Relaxed structures from a DFT study of these cases:
- cleavage on the (110) plane of ScN (Fm-3m)
- the (110) surface of ScN (Fm-3m)

They can include metastable forms, forms that only their symmetry keeps from distorting, and reference structures, such as a clean host or a free molecule. Many lattices were held, and may come from another functional. Learned potentials proposed many of the starting structures, and made any amorphous part.

A slab (10 N and 10 Sc atoms), relaxed in r2SCAN with the first 4 atoms held:
20
Lattice="3.1801 0 0 0 4.4973 0 0 0 26.8" pbc="T T F"
N 1.59 0 12.61
Sc 1.59 2.249 12.61
Sc 3.18 0 14.2
N 3.18 2.249 14.2
N 1.59 0.005 6.349
Sc 1.59 2.248 6.361
Sc 3.18 0.001 7.733
N 3.18 2.25 7.733
N 1.59 0 9.464
Sc 1.59 2.249 9.459
Sc 3.18 0 10.981
N 3.18 2.249 10.973
N 1.59 0 15.837
Sc 1.59 2.249 15.829
N 3.18 2.249 17.347
Sc 3.18 0 17.351
Sc 1.59 2.248 19.078
N 1.59 4.496 19.077
Sc 3.18 0.001 20.449
N 3.18 2.244 20.461

A slab (20 N and 20 Sc atoms), relaxed in r2SCAN with the first 8 atoms held:
40
Lattice="0 4.4973 0 -6.3601 0 0 0 0 26.8" pbc="T T F"
N -4.77 0 12.61
N -1.59 0 12.61
Sc -4.77 2.249 12.61
Sc -1.59 2.249 12.61
Sc -3.18 0 14.2
Sc 0 0 14.2
N -3.18 2.249 14.2
N 0 2.249 14.2
N -4.77 0 6.349
N -1.59 0 6.349
Sc -4.77 2.249 6.362
Sc -1.59 2.249 6.362
Sc -3.18 0 7.733
Sc 0 0 7.733
N -3.18 2.249 7.733
N 0 2.249 7.733
N -4.77 0 9.464
N -1.59 0 9.464
Sc -4.77 2.249 9.46
Sc -1.59 2.249 9.46
Sc -3.18 0 10.981
Sc 0 0 10.981
N -3.18 2.249 10.973
N 0 2.249 10.973
N -4.77 0 15.837
N -1.59 0 15.837
Sc -4.77 2.249 15.829
Sc -1.59 2.249 15.829
N -3.18 2.249 17.346
N 0 2.249 17.346
Sc -3.18 0 17.351
Sc 0 0 17.351
N -4.77 0 19.077
N -1.59 0 19.077
Sc -4.77 2.249 19.077
Sc -1.59 2.249 19.077
Sc -3.18 0 20.449
Sc 0 0 20.449
N -3.18 2.249 20.461
N 0 2.249 20.461

A slab (20 N and 20 Sc atoms), relaxed in r2SCAN with the first 12 atoms held:
40
Lattice="0 4.4973 0 -6.3601 0 0 0 0 28.4" pbc="T T F"
N -4.77 0 12.61
N -1.589 0 12.61
Sc -4.77 2.248 12.61
Sc -1.589 2.248 12.61
Sc -3.18 0 14.2
Sc 0.001 0 14.2
N -3.18 2.248 14.2
N 0.001 2.248 14.2
N -4.77 0 15.79
N -1.589 0 15.79
Sc -4.77 2.248 15.79
Sc -1.589 2.248 15.79
N -4.77 0 6.433
Sc -4.77 2.248 6.455
Sc -6.259 0 7.891
Sc -3.28 0 7.891
N -6.272 2.248 7.884
N -3.267 2.248 7.884
Sc -1.589 2.248 9.303
N -1.589 0 9.361
N -4.77 0 9.454
Sc -4.77 2.248 9.503
Sc -3.164 0 11.033
Sc -0.015 0 11.033
N -3.176 2.248 11.035
N -0.003 2.248 11.035
Sc -3.164 0 17.367
Sc -0.015 0 17.367
N -3.176 2.248 17.365
N -0.003 2.248 17.365
N -4.77 0 18.946
Sc -4.77 2.248 18.897
N -1.589 0 19.04
Sc -1.589 2.248 19.098
Sc -6.259 0 20.509
Sc -3.28 0 20.509
N -6.272 2.248 20.516
N -3.267 2.248 20.516
Sc -4.77 2.248 21.945
N -4.77 0 21.968
